Q: What does r²SCAN give for CaGa(010) (Cmcm, orthorhombic)?
A: The adsorption energy of whole NH3 in r2SCAN is -0.73 eV.

Q: What does r²SCAN give for TiNb₂C₂(101̄) (C2/c, monoclinic)?
A: The adsorption energy of whole NH3 in r2SCAN is -0.99 eV.

Task: estimate the r²SCAN result for the (001) surface of Nd4Ni3Ga (Pmm2).
Answer: adsorption energy of whole NH3 in r2SCAN -0.71 eV

Q: What does r²SCAN give for Cu₁₅Ge₄(111) (I4̄3d, cubic)?
A: The adsorption energy of whole NH3 in r2SCAN is -1.03 eV.

Q: What does r²SCAN give for CrTa₃Se₆(0001) (P6₃22, hexagonal)?
A: The adsorption energy of whole NH3 in r2SCAN is -1.32 eV.

Task: estimate the r²SCAN result for Hf₃ZrO(100) (Cm, monoclinic).
Answer: adsorption energy of whole NH3 in r2SCAN -1.11 eV

Q: What does r²SCAN give for PrAsO(011) (Imm2, orthorhombic)?
A: The adsorption energy of whole NH3 in r2SCAN is -0.72 eV.

Task: estimate the r²SCAN result for the (10-10) surface of AuGaO2 (P63/mmc).
Answer: adsorption energy of whole NH3 in r2SCAN -1.11 eV

Q: What does r²SCAN give for the (001) surface of MgMnGe (P4/nmm)?
A: The adsorption energy of whole NH3 in r2SCAN is -1.03 eV.

Task: estimate the r²SCAN result for NaSc₃Te₄(100) (I4/mmm, tetragonal).
Answer: adsorption energy of whole NH3 in r2SCAN -1.06 eV

Q: What does r²SCAN give for Rb₂MnTe₂(010) (Ibam, orthorhombic)?
A: The adsorption energy of whole NH3 in r2SCAN is -0.41 eV.

Task: estimate the r²SCAN result for NaCu₂Ga₃(100) (Cmcm, orthorhombic).
Answer: adsorption energy of whole NH3 in r2SCAN -0.53 eV

Task: estimate the r²SCAN result for the (0001) surface of Ba2CuGa (R3m).
Answer: adsorption energy of whole NH3 in r2SCAN -0.47 eV

Q: What does r²SCAN give for the (011) surface of TiAsTe (Immm)?
A: The adsorption energy of whole NH3 in r2SCAN is -0.75 eV.

Q: What does r²SCAN give for Sc₃AsTe₂(101̄) (C2/m, monoclinic)?
A: The adsorption energy of whole NH3 in r2SCAN is -1.07 eV.

Task: estimate the r²SCAN result for the (001) surface of PrTiN2 (Pmmn).
Answer: adsorption energy of whole NH3 in r2SCAN -0.79 eV

Task: estimate the r²SCAN result for CaCe₂P₃(101̄2) (P3̄m1, trigonal).
Answer: adsorption energy of whole NH3 in r2SCAN -0.84 eV

Task: estimate the r²SCAN result for La₃Au₄In₇(112) (C2/m, monoclinic).
Answer: adsorption energy of whole NH3 in r2SCAN -1.04 eV

Q: What does r²SCAN give for La₂Au(001) (Pnma, orthorhombic)?
A: The adsorption energy of whole NH3 in r2SCAN is -0.77 eV.

Task: estimate the r²SCAN result for Hf₂MoTl(001) (P4/mmm, tetragonal).
Answer: adsorption energy of whole NH3 in r2SCAN -1.01 eV

Task: estimate the r²SCAN result for Heusler Co₂FeGe(110).
Answer: adsorption energy of whole NH3 in r2SCAN -0.77 eV

Task: estimate the r²SCAN result for the (211) surface of Ta3Al (Pm-3n).
Answer: adsorption energy of whole NH3 in r2SCAN -1.45 eV

Task: estimate the r²SCAN result for Hf₄BN₂(001) (C2/m, monoclinic).
Answer: adsorption energy of whole NH3 in r2SCAN -1.14 eV

Task: estimate the r²SCAN result for η2-CuAl(010) (C2/m, monoclinic).
Answer: adsorption energy of whole NH3 in r2SCAN -0.81 eV